Computed values

Task: estimate the r²SCAN result for Pb3Sn3STe5 in Pmmm (+1.5% uniaxial strain along [001]).
Answer: longest distance from Te to its first shell of neighbours 3.287 Å and mean transverse strain -0.428 %

Task: estimate the PBE result for HgZnSeTe in #160 (+2% uniaxial strain along [11-20]) (remark: without LO-TO splitting).
Answer: highest zone-center phonon frequency 193 cm⁻¹

Task: estimate the PBEsol result for Ga₇Te₁₀ in #155 (-1.2% uniaxial strain along [1-100]).
Answer: energy relative to the unstrained cell 0.585 meV/atom and uniaxial stress, positive in tension -0.424 GPa

Q: What does rev-vdW-DF2 give for Sc₂Ge₂Te₅ in #164 (+1% uniaxial strain along [1-100])?
A: The theoretical smallest direct gap is 0.742 eV.

Q: What does PBEsol give for VTe2 in Pa-3?
A: The largest spin moment on one atom is 2.386 μB.

Task: estimate the GFN1-xTB (tight binding) result for Al₃P₂As in #156 (remark: without LO-TO splitting).
Answer: highest zone-center phonon frequency 414 cm⁻¹

Task: estimate the PBEsol result for Hf2Nb3 in Fmmm (-0.75% biaxial strain in the (100) plane).
Answer: theoretical band gap 0.00 eV

Task: estimate the PBE result for ordered Sn₀.₅Si₀.₅O₂ in #5 (+3% uniaxial strain along [001]).
Answer: mean electron effective mass 0.66 electron masses

Q: What does MACE-MPA-0 (machine-learned potential) give for MoTi2Si6 in P-3m1 (at 5 GPa)?
A: The volume is 14.8 Å³ per atom.

Q: What does PBE give for Ni₂Pt₂GeSi₃ in #6?
A: The formation energy is -0.52 eV per atom.

Q: What does r²SCAN give for CrNO4 in Cmcm?
A: The formation energy is -0.86 eV per atom.

Task: estimate the PBE result for SnPbCd2Zn4Te8 in Pm (-2.4% biaxial strain in the (010) plane).
Answer: theoretical band gap 0.91 eV

Task: estimate the PBEsol result for TiWO₅ in #38 (-2.4% biaxial strain in the (001) plane).
Answer: theoretical band gap 0.00 eV

Q: What does PBE give for Ba₂LaAg₃O₇ in #47?
A: The density of states within about 0.4 eV of the Fermi level is 0.190 states/eV per atom.

Task: estimate the WC result for L12 Pd₃Fe in #221 (+2.4% biaxial strain in the (001) plane, other dimensions held).
Answer: density of states within about 0.2 eV of the Fermi level 0.834 states/eV per atom, mean Fermi velocity 3.050 10⁵ m/s, spin polarisation near the Fermi level -46.19 % and largest spin moment on one atom 3.367 μB
Measurements on unstrained Pd3Fe (Cu3Au type, Pm-3m) find an ordered moment of 3.1 μB (for Fe, atomically ordered, neutron diffraction).

Task: estimate the LDA result for ordered Hf₀.₅Zr₀.₅As₂ in #31 (+3% biaxial strain in the (100) plane).
Answer: volume 18.8 Å³ per atom

Task: estimate the GFN1-xTB (tight binding) result for VN in #194 (+1% biaxial strain in the (0001) plane).
Answer: energy relative to the unstrained cell 3.124 meV/atom and mean in-plane stress, positive in tension 3.216 GPa

Q: What does MACE-MPA-0 (machine-learned potential) give for MgCdZn₂S₄ in #156 (remark: without LO-TO splitting)?
A: The highest zone-center phonon frequency is 351 cm⁻¹.

Q: What does MACE-MPA-0 (machine-learned potential) give for Ti₂PN in #123?
A: The volume is 12.4 Å³ per atom.

Task: estimate the MACE-MPA-0 (machine-learned potential) result for SrMn₂As₂ in #164.
Answer: volume 21.6 Å³ per atom

Q: What does PBE give for HfZr₂O₆ in #5?
A: The shortest distance from O to its first shell of neighbours is 1.960 Å and the longest distance from O to its first shell of neighbours is 1.964 Å.

Q: What does PBEsol give for TiNbN2 in P4/mmm (+1% uniaxial strain along [001])?
A: The mean transverse strain is -0.138 %.

Q: What does LDA give for Cd₂ZrHfO₆ in #123 (remark: doubtful)?
A: The density of states within about 0.2 eV of the Fermi level is 0.079 states/eV per atom.

Q: What does PBEsol give for LuOs₂Si₂ in #139 (-3% biaxial strain in the (100) plane)?
A: The volume is 15.6 Å³ per atom.